[linear response in PBEsol] tetragonal RaIn2Ga2 in I4/mmm, tetragonal: electron-phonon coupling parameter λel-ph = 0.27
[linear response in PBEsol] L21 YPd2In: electron-phonon coupling parameter λel-ph = 0.59
[linear response in r²SCAN] cubic MgRhSb in F-43m, cubic: electron-phonon coupling parameter λel-ph = 0.51
[linear response in PBEsol] tetragonal NaSn in P4/mmm, tetragonal: electron-phonon coupling parameter λel-ph = 0.66
[linear response in PBEsol] Os2TiAl in Fm-3m: electron-phonon coupling parameter λel-ph = 0.35
[linear response in PBEsol] tetragonal HgCdPb3 in I4mm, tetragonal: electron-phonon coupling parameter λel-ph = 1.16
[linear response in PBEsol] cubic LiMgAgHg in F-43m, cubic: electron-phonon coupling parameter λel-ph = 0.44
[linear response in PBEsol] orthorhombic BaPd in Cmcm, orthorhombic: electron-phonon coupling parameter λel-ph = 0.10